DFT results

According to r2SCAN meta-GGA, V_Si near the Al<sub>2</sub>O<sub>3</sub>/Si(001) interface (0.4 Å into the Si from interface 2, the lower (001) face of Si against Al2O3, at a site bonded to 2 O + 2 Si, Fermi level at the VBM of Si, against Si) (remark: one site in one model; includes a wider rearrangement of the stack; the carrier is trapped on other atoms nearby; its rebonding leaves an atom further out short of a bond; not converged with the cell's size; not checked against measurements) has a formation energy for a defect charge of +1 of 3.53 eV.

According to r2SCAN+rVV10//rev-vdW-DF2, HCOO adsorbed on Ru(0001) precovered with 1.3 dmpd per nm² (1.59 nm² cell, dmpd: 2,4-dimethylpentadienyl) (remark: the same calculation in rev-vdW-DF2 missed its lab check on clean surfaces) has an energy of formation from H<sub>2</sub>O(g), CH<sub>4</sub>(g) and H<sub>2</sub>(g) of 0.64 eV.

According to optB88-vdW//rev-vdW-DF2, CHC-precovered Rh(111) (3.0 CHC per nm²) with adsorbed CCO (periodic surface cell of 1.01 square nanometres) (remark: the same calculation in rev-vdW-DF2 missed its lab check on clean surfaces) has an energy of formation from CH<sub>4</sub>(g), H<sub>2</sub>O(g) and H<sub>2</sub>(g) of 2.93 eV and a change in adsorption energy relative to the clean surface (positive = weaker binding) of 0.17 eV.

According to HSE06 (relaxed in HSE06), chlorine substituting for oxygen in amorphous gallium zinc oxide with Ga:Zn = 1:1 (site-averaged, E<sub>F</sub> at the CBM, relative to ½Cl<sub>2</sub> and ½O<sub>2</sub>) (remark: a learned potential made the glass; not checked against measurements) has an energy of formation for charge state +1 of 2.39 eV.

At the HSE06+D3(BJ) level, a W vacancy near the interface of a-HfO<sub>2</sub> on single-layer WSe<sub>2</sub> (3.2 Å into the monolayer WSe2 from interface 2, at a site bonded to 6 Se, Fermi level at the VBM of monolayer WSe2, against bcc W) (remark: one site in one model; a hybrid's energy for a metal is a doubtful reference; not checked against measurements) shows a formation energy for a defect charge of +1 of 5.97 eV and a formation energy for a defect charge of 0 of 5.88 eV.

According to HISS, Si on C's site near the interface of nitrided SiO2 on the polar faces of 4H-SiC (0.7 Å into the 4H-SiC from interface 1, the Si face, (0001), of 4H-SiC against nitrided SiO2, at a site bonded to 4 Si, Fermi level at the VBM of 4H-SiC, against Si and graphite) (remark: one site in one model; includes a wider rearrangement of the stack; its rebonding leaves an atom further out short of a bond; not checked against measurements) has a formation energy for a defect charge of +3 of 1.66 eV.

At the r2SCAN+rVV10//rev-vdW-DF2 level, the Ir(C<sub>2</sub>H<sub>4</sub>)(acac) adsorbate on Ir(100) (acac: acetylacetonate) (remark: the same calculation in rev-vdW-DF2 missed its lab check) shows a formation energy ΔE<sub>f</sub> with respect to solid iridium and gaseous CH<sub>4</sub>, H<sub>2</sub>O and H<sub>2</sub> of 5.33 eV.

According to rev-vdW-DF2, Ni(CH2CHCH2)Cp adsorbed on Si-terminated NiSi2(111) precovered with 2.6 N(CH3)2 per nm² (periodic surface cell of 1.15 square nanometres) (remark: this method missed its lab check on clean surfaces) has a formation energy from gas-phase (allyl)(cyclopentadienyl)nickel of -1.27 eV and a change in adsorption energy relative to the clean surface (positive = weaker binding) of 0.45 eV.

According to r2SCAN meta-GGA, interstitial H in amorphous In-Sn oxide (In:Sn = 1:1) (mean over sites, Fermi level at the conduction band minimum, against ½H2) (remark: a learned potential made the glass; not checked against measurements; some of its traps are shallow in r2SCAN, and may ionise in a larger cell) has an energy of formation for charge state -1 of 0.78 eV.

At the optB88-vdW//rev-vdW-DF2 level, CH<sub>3</sub>CH<sub>2</sub>CH<sub>2</sub> on the Al-terminated (100) surface of NiAl (remark: the same calculation in rev-vdW-DF2 missed its lab check) shows an energy of formation from CH<sub>4</sub>(g) and H<sub>2</sub>(g) of 0.90 eV.

At the optB88-vdW//rev-vdW-DF2 level, Ni(PF3) adsorbed on Ni-terminated δ-Ni2Si(100) (axes b < a < c) precovered with 1.9 PF3 per nm² (1.05 nm² cell) (remark: the same calculation in rev-vdW-DF2 missed its lab check on clean surfaces) shows a formation energy ΔE<sub>f</sub> with respect to solid nickel and gaseous HF, PH<sub>3</sub> and H<sub>2</sub> of -3.14 eV and a change in adsorption energy relative to the clean surface (positive = weaker binding) of 0.00 eV.

At the rev-vdW-DF2 level, adsorbed SiH<sub>2</sub>OCH<sub>3</sub> on the silicon-terminated (210) surface of HfSi (indexed with b < c < a) (remark: this method missed its lab check) shows a ΔE<sub>f</sub> [CH<sub>4</sub>(g)/H<sub>2</sub>O(g)/SiH<sub>4</sub>(g)/H<sub>2</sub>(g) reference] of -1.03 eV.

According to r2SCAN meta-GGA, O_i in a-In-Ga-Zn-O (In:Ga:Zn = 2:1:2) (site hosting a peroxide anion at net defect charge 0, cation–O distances 1.95 Å (Zn) and 2.14 Å (In) for one atom, 2.17 and 2.34 Å (both In) for the other, electron chemical potential at the CBM, ½O<sub>2</sub> reference state) (remark: a learned potential made the glass; not checked against measurements, and a related check on crystals missed; a single hole may be bound too weakly; one site in one model) has an energy of formation for charge state -1 of 0.47 eV.

At the HISS level, O interstitial near the amorphous SiO<sub>2</sub>/amorphous InGaZnO<sub>4</sub> interface (1.2 Å into the amorphous InGaZnO4 from interface 1, bonded to 1 In + 1 O at charge +2, bonded to 2 Ga + 1 In at charge -2, Fermi level at the VBM of amorphous InGaZnO4, against O2 molecules) (remark: one site in one model; not checked against measurements) shows a formation energy for a defect charge of +1 of -0.39 eV and a formation energy for a defect charge of -1 of 4.09 eV.

According to RPBE//rev-vdW-DF2, MoF adsorbed on the Si-terminated Mo<sub>3</sub>Si(110) surface precovered with 14.8 Si atoms/nm² (periodic surface cell of 1.35 square nanometres) (remark: the same calculation in rev-vdW-DF2 missed its lab check on clean surfaces; the surface itself rearranges; the layer has a lower arrangement that the search missed) has a formation energy referenced to solid Mo and gas-phase HF and H<sub>2</sub> of -0.80 eV and a change in adsorption energy relative to the clean surface (positive = weaker binding) of -0.38 eV.

At the optB88-vdW//rev-vdW-DF2 level, CCHCHCCHC adsorbed on Mo/Si-terminated tetragonal MoSi2(110) (remark: the same calculation in rev-vdW-DF2 missed its lab check) shows an energy of formation from CH<sub>4</sub>(g) and H<sub>2</sub>(g) of 6.27 eV.